Simulation summary

DFT-HSE06 run on cubic CsPbBr3 (Pm-3m) finished: calculated least direct gap = 2.13 eV
optB86b-vdW run on Na3AgBr4 (Pm-3m) finished: net moment = 0.0 μB/atom
r²SCAN+rVV10, from the optical spectrum run on BaLuTe2 (R-3m) finished: plasma energy of the free electrons = 3.97 eV
r²SCAN+rVV10 run on titanium oxyfluoride (TiOF2) (Cc) finished: energy of formation = -3.5 eV/atom